First-principles data

r2SCAN gives the $\mathrm{H_{i}}$-$\mathrm{V_{La}}$ associate in A-type lanthanum(III) oxide (charge -2, C1 but nearly Cs symmetry, local vibrational mode: the 2nd highest of 3, a bend or wag of H across its bond to O) a harmonic wavenumber of 629 1/cm and a harmonic vibrational frequency with ¹⁸O substituted for ¹⁶O at an O site 0.97 Å from the defect H atom of 627 1/cm.